Task: estimate the transition-state theory on r²SCAN+rVV10 result for the reaction O-H* + Ru(EtCp)2 → O-Ru(EtCp)* + EtCpH (Ru(EtCp)2 = bis(ethylcyclopentadienyl)ruthenium) at a full inhibitor layer of tris(dimethylamino)(methyl)silane (bound by SiMe(NMe2)3 + H* → SiC5H15N2* + C2H7N; 1.4 per nm²) on a-SiO₂ slab with 4.1 surface OH per nm² (1.45 nm² cell, gas at 10 Pa) (remark: not checked against measurements; one patch of a glass that a learned potential made; the product can fall back, so it assumes a further step that takes 1 s; the slab has a lower form; with estimated vibrations).
Answer: log10 of the site-normalized net reaction rate in s⁻¹ at 150 °C, with competing channels neglected -24.3, log10 of the site-normalized net reaction rate in s⁻¹ at 250 °C, with competing channels neglected -20.3 and log10 of the site-normalized net reaction rate in s⁻¹ at 350 °C, with competing channels neglected -16.9

Q: What does transition-state theory on CCSD(T)//PBE0-D3(BJ) give for the gas-phase reaction GaH2(NEtMe) → GaH + HNEtMe (remark: not checked against measurements)?
A: The log10(k∞/s⁻¹) at 200 °C is -13.6, the log10(k∞/s⁻¹) at 300 °C is -8.9 and the log10(k∞/s⁻¹) at 400 °C is -5.6.

Task: estimate the LC-ωPBE-D3(BJ)/SMD//B3LYP-D4 result for the aqueous cleavage of the Si-O bond of Si(OH)2-O in the ring Si(OH)2O(Si(OH)2O) (a cluster model of strained SiO2) by H3PO4 (3 further explicit waters, etchant at 1 mol/L, associative path) (remark: this method missed its lab check; in ωB97M-V/SMD it lies below a neighboring minimum, so is no barrier from that side; a structure keeps a stray imaginary mode).
Answer: ΔG of TS1 for Si-O bond formation at 25 °C with respect to the separate reactants 19.3 kJ mol⁻¹

Q: What does r2SCAN meta-GGA give for heavily doped β-Ga₂O₃ (C2/m) in which W occupies 2.5% of the Ga positions (N_W = 9.5×10²⁰ cm⁻³) (periodic array of neutral dopants, site beside 6 O, at the undoped r2SCAN lattice, no spin-orbit coupling) (remark: not checked against measurements; dopant states pin the Fermi level, so the carrier count is an estimate)?
A: The calculated mean energy of the majority-spin W d level in the gap (above the valence band edge) is 2.95 eV, the calculated bottom of the majority-spin W d level in the gap (above the valence band edge) is 2.90 eV, the calculated top of the majority-spin W d level in the gap (above the valence band edge) is 3.08 eV, the filling of the majority-spin W d level in the gap is 100 % and the share on W of the majority-spin W d level in the gap is 79 %.

Q: What does ωB97M-V with measured sublimation enthalpies and rev-vdW-DF2's formation energy of the solid give for the reaction Ti(CH3)Cl3(g) + 7/2 SiH4(g) → TiSi2(s) + 3/2 SiCl2(g) + 13/2 H2(g) + CH4(g) (remark: this method missed its lab check)?
A: The ΔH_rxn(298 K) is -0.12 eV.

Task: estimate the r²SCAN-D4//PBE0-D3(BJ) result for the gas-phase reaction HfCp2Me2 + H2O → HfCpMe2(OH) + CpH (remark: not checked against measurements).
Answer: ΔrH(298 K) 12.6 kJ mol⁻¹

Task: estimate the r2SCAN meta-GGA result for C replacing N at the peak of the γ-surface path for a 1/2[11̄0] displacement on (110) in cubic TiN (Fm3̄m) (remark: not checked against measurements).
Answer: E_seg at the site nearest the fault plane, negative for binding 0.454 eV and segregation energy at the lowest-energy site near the fault (negative = bound) -0.086 eV

Task: estimate the LDA + Kubo-Greenwood on PBEsol geometries result for randomly distributed Al vacancies in trigonal Pt₂Al₃ (P3̄m1) (6.0 per 100 lattice sites, or 10% of the Al sites, atoms at rest, averaged over directions) (remark: not checked against measurements; spin-orbit coupling, which is left out, would probably raise it).
Answer: ρ_0 44.8 μΩ cm and ρ_res/c (c = defect concentration) 7.5 μΩ cm per % of sites